Simulation summary

Crystal & System & Method & Remark & Result \\
\hline
near-interface Si dangling bond with three C back-bonds at Al$_2$O$_3$/4H-SiC(0001) & 0.9 Å into the 4H-SiC from interface 1, the Si face, (0001), of 4H-SiC against Al2O3, total charge 0, reaction: Si• + H2 → Si-H + H & r2SCAN+rVV10 & one path at one site in one model; the end was held apart, and is no minimum; the H2 is bound to the site; the same calculation in HSE06 missed its lab check & E$_{FS}$ relative to neutral DB + H$_2$(g) 0.98 eV \\
AsGaIn≡As• centre near the interface of Al$_2$O$_3$ on As-terminated In$_{0.5}$Ga$_{0.5}$As(001) & 1.4 Å into the In0.5Ga0.5As from interface 2, the lower As-terminated (001) face of In0.5Ga0.5As against Al2O3, total charge 0, reaction: As• + H2 → As-H + H & r2SCAN+rVV10 & one path at one site in one model; the released atom ends up bonded, not free; the end was held apart, and is no minimum; not checked against measurements & E$_{FS}$ relative to neutral DB + H$_2$(g) 0.40 eV \\
Si dangling bond (three O back bonds) near the SiO$_2$/Si(001) interface (model 4) & 3.3 Å into the amorphous SiO2 from interface 1, total charge 0, reaction: Si• + H2 → Si-H + H & HISS & one path at one site in one model; the products have a lower arrangement; the same calculation in HSE06 missed its lab check & E$_{FS}$ relative to neutral DB + H$_2$(g) 0.29 eV \\
gallium dangling bond back-bonded to three nitrogen atoms near the interface of SiO$_2$ with the (1$\bar{1}$00) surface of GaN & 0.7 Å into the GaN from interface 1, total charge 0, reaction: Ga• + H2 → Ga-H + H & RPBE & one path at one site in one model; the end was held apart, and is no minimum; not checked against measurements & E$_{FS}$ relative to neutral DB + H$_2$(g) 1.90 eV \\
N-Si2Ga dangling bond near the polar GaN/Si$_3$N$_4$ interfaces & 1.1 Å into the amorphous Si3N4 from interface 1, the Ga face, (0001), of GaN against Si3N4, total charge 0, reaction: N• + H2 → N-H + H & RPBE & one path at one site in one model; the released atom ends up bonded, not free; the products have a lower arrangement; not checked against measurements & E$_{FS}$ relative to neutral DB + H$_2$(g) 1.37 eV \\
gallium dangling bond back-bonded to three nitrogen atoms near the interface of Al$_2$SiO$_5$ with the (0001) surface of GaN & 0.9 Å into the GaN from interface 1, the Ga face, (0001), of GaN against Al2SiO5, total charge 0, reaction: Ga• + H2 → Ga-H + H & RPBE & one path at one site in one model; the end was held apart, and is no minimum; the released atom ends up bonded, not free; not checked against measurements & E$_{FS}$ relative to neutral DB + H$_2$(g) 1.95 eV \\
Ge dangling bond back-bonded to three Ge atoms near the SiO$_2$/Ge(001) interface & 1.1 Å into the Ge from interface 2, total charge 0, reaction: Ge• + H2 → Ge-H + H & RPBE & one path at one site in one model; the end was held apart, and is no minimum; not checked against measurements & E$_{FS}$ relative to neutral DB + H$_2$(g) 1.84 eV \\
Si_3≡C• defect near the interface of SiO$_2$ on the polar faces of 4H-SiC & 0.8 Å into the 4H-SiC from interface 2, the C face, (000-1), of 4H-SiC against SiO2, total charge 0, reaction: C• + H2 → C-H + H & r2SCAN+rVV10 & one path at one site in one model; the products have a lower arrangement; the same calculation in HSE06 missed its lab check & E$_{FS}$ relative to neutral DB + H$_2$(g) 0.39 eV \\
a Ge dangling bond (backed by three Si) near the interface of SiO2 on relaxed Si0.75Ge0.25(001) & 0.5 Å into the Si0.75Ge0.25 from interface 2, total charge 0, reaction: Ge• + H2 → Ge-H + H & r²SCAN & one path at one site in one model; the end was held apart, and is no minimum; the same calculation in HSE06 missed its lab check & E$_{FS}$ relative to neutral DB + H$_2$(g) 1.42 eV \\
Ge dangling bond back-bonded to three Ge atoms near the HfO$_2$/Ge(001) interface & 0.7 Å into the Ge from interface 2, the lower (001) face of Ge against HfO2, total charge 0, reaction: Ge• + H2 → Ge-H + H & RPBE & one path at one site in one model; the released atom ends up bonded, not free; an end point may not be fully relaxed; the path dips below its end; not checked against measurements & E$_{FS}$ relative to neutral DB + H$_2$(g) 1.26 eV \\
Ga dangling bond back-bonded to three N atoms near the interface of Si$_3$N$_4$ on the polar faces of Al$_{0.25}$Ga$_{0.75}$N & 0.6 Å into the Al0.25Ga0.75N from interface 1, the metal face, (0001), of Al0.25Ga0.75N against Si3N4, total charge 0, reaction: Ga• + H2 → Ga-H + H & HSE & one path at one site in one model; the released atom ends up bonded, not free; an end point may not be fully relaxed; not checked against measurements & E$_{FS}$ relative to neutral DB + H$_2$(g) 1.04 eV; reaction energy at infinite separation of reactants and products 1.05 eV \\
•N≡Al3 center near the interface of Al$_2$O$_3$ on Al$_{0.25}$Ga$_{0.75}$N(0001) & 1.1 Å into the Al0.25Ga0.75N from interface 2, the N face, (000-1), of Al0.25Ga0.75N against Al2O3, total charge 0, reaction: N• + H2 → N-H + H & HSE & one path at one site in one model; the H2 is bound to the site; the released atom ends up bonded, not free; not checked against measurements & E$_{FS}$ relative to neutral DB + H$_2$(g) -0.15 eV; reaction energy at infinite separation of reactants and products -0.29 eV \\
Si dangling bond back-bonded to three Si atoms near the HfSiO$_4$/Si(001) interface & 0.6 Å into the Si from interface 1, the upper (001) face of Si against HfSiO4, total charge 0, reaction: Si• + H2 → Si-H + H & HSE & one path at one site in one model; the released atom ends up bonded, not free; the products have a lower arrangement; this method missed its lab check & E$_{FS}$ relative to neutral DB + H$_2$(g) 1.14 eV \\
dangling bond on a Ge atom back-bonded to three O atoms near the interface between nitrided GeO$_2$ and Ge(001) & 5.1 Å into the amorphous GeO2 from interface 1, total charge 0, reaction: Ge• + H2 → Ge-H + H & LC-ωPBE & one path at one site in one model; the end was held apart, and is no minimum; not checked against measurements & E$_{FS}$ relative to neutral DB + H$_2$(g) 0.94 eV \\
a Ga dangling bond (backed by three As) near the interface of HfO2 on GaAs(110) & 1.0 Å into the GaAs from interface 1, the upper (110) face of GaAs against HfO2, total charge 0, reaction: Ga• + H2 → Ga-H + H & HSE & one path at one site in one model; the H2 is bound to the site; the released atom ends up bonded, not free; an end point may not be fully relaxed; the products have a lower arrangement; not checked against measurements & E$_{FS}$ relative to neutral DB + H$_2$(g) 0.73 eV \\
trivalent silicon defect (neighbors: 2 Ge + 1 Si) near the interface of Si-lattice-matched strained Si$_{0.75}$Ge$_{0.25}$(001) with a HfO$_2$-on-SiO$_2$ dielectric & 0.6 Å into the Si0.75Ge0.25 from interface 4, the lower (001) face of Si0.75Ge0.25 against SiO2, total charge 0, reaction: Si• + H2 → Si-H + H & HSE & one path at one site in one model; the released atom ends up bonded, not free; an end point may not be fully relaxed; the path dips below its end; this method missed its lab check & E$_{FS}$ relative to neutral DB + H$_2$(g) 0.93 eV \\
N dangling bond bonded to two Si, close to the interface of Si$_3$N$_4$ on (001) Si & 4.3 Å into the amorphous Si3N4 from interface 2, total charge 0, reaction: N• + H2 → N-H + H & LC-ωPBE & one path at one site in one model; not checked against measurements & E$_{FS}$ relative to neutral DB + H$_2$(g) -0.28 eV; reaction energy at infinite separation of reactants and products -0.54 eV \\
•N≡Ga3 center near the interface of Al$_2$O$_3$ on GaN(0001) & 1.1 Å into the GaN from interface 2, the N face, (000-1), of GaN against Al2O3, total charge 0, reaction: N• + H2 → N-H + H & r2SCAN+rVV10 & one path at one site in one model; the released atom ends up bonded, not free; not checked against measurements & E$_{FS}$ relative to neutral DB + H$_2$(g) -0.29 eV; reaction energy at infinite separation of reactants and products -0.17 eV \\